DFT results

Q: What does MACE-MPA-0 (machine-learned potential) give for Rh2AgSn2 (space group P4/mbm, no. 127)?
A: The elastic constant C44 is 40.73 GPa, the isotropic Poisson ratio (VRH) is 0.360, the polycrystalline longitudinal sound velocity is 4.161 km/s, the S-wave velocity of the polycrystalline material is 1.947 km/s and the θ_D from elastic constants is 248.4 K.

Task: estimate the DFT-r2SCAN result for the (101) Ti5GaSb2 surface (space group I4/mcm, no. 140) (11.5 Å film).
Answer: work function φ 3.8 eV

Task: estimate the DFT-r2SCAN result for Mg4Ru2AlIn (space group C2/m, no. 12).
Answer: D(E) averaged from about 0.4 eV below to about 0.4 eV above E_F 0.510 states/eV per atom and energy of mixing ΔE_mix (reference states: Mg2RuIn and Mg2RuAl, both in space group P63/mmc) 1.431 meV atom⁻¹

Q: What does DFT-HSE06 give for bismuth replacing tantalum (BiTa) in ditantalum pentoxide (Ta2O5) (space group Cmmm, no. 65) (25% Bi)?
A: The computed widest gap in the density of states around E_F is 2.659 eV and the computed E_gap (HOMO-LUMO) is 2.659 eV.
As measured, Ta2O5 (phase not stated) has a band gap of 4.0 eV (n-type).